Computed values

formula	space group	system	method	remark	magnetic moment [μB/atom]
MoTlOCl4	C2, no. 5	-	mBEEF	-	0.14
V4CoSe8	C2/m, no. 12	-	HSE06	-	0.54
CrZr2NbN4	C2/m	-	OFR2	-	0.27
MnIrCoAl	P4/nmm, no. 129	-	r2SCAN	-	1.18
LaCo	P63/mmc	+1% biaxial strain in the (0001) plane	LDA	doubtful	0.24
Co7Sn	Fm-3m, no. 225	-	r2SCAN+SOC	-	1.47
RuCo2PdNi4	Pmmm, no. 47	-	OFR2	-	0.89
FeCoZn	P3m1, no. 156	-	r2SCAN	-	1.34
Mn2AlGaN	P4/mmm, no. 123	on the lattice of Mn2RuGaN	PBEsol	-	0.55
CrSnS2	R-3m	spins up-up-down	HISS	-	0.25
Gd3S2F4	I4/mmm	+1.5% uniaxial strain along [001]	HSEsol	-	2.34
PuGa2	P6/mmm	+2.25% biaxial strain in the (11-20) plane, other dimensions held	WC	-	1.88
Ni3Co3Ga2	Pmmm, no. 47	+3.6% biaxial strain in the (001) plane, other dimensions held	HSE06	doubtful: it relaxed to a cell whose proportions differ from the given one's by over 8%	0.88
Sc2Fe9Ga	P4/mmm	-	PBEsol	-	1.65
CrIn2Se2S2	Imma, no. 74	spins ferromagnetic	r2SCAN	-	0.52
C10H24N2NiO6	C2, no. 5	at 3 GPa	r2SCAN+rVV10	-	0.05
GaCoF6	R-3, no. 148	+1.5% uniaxial strain along [0001], other dimensions held	v2-sregTM	-	0.50
LaMnNP	P4/nmm	+1.5% biaxial strain in the (001) plane	PBEsol	-	0.29
TmCsTe2	R-3m, no. 166	-	LDA	-	0.43
CrV2ZnN	P4/mmm, no. 123	-	LDA	doubtful	0.00
TiAg6Al	Pmm2, no. 25	-	r2SCAN	-	0.11
Mo3Al3Co2	Pmm2, no. 25	-	PBEsol	-	0.05
Tl2FeF5	P4/mmm, no. 123	-	PBEsol	-	0.00
Fe3B	I-42m, no. 121	-	PBEsol	-	1.30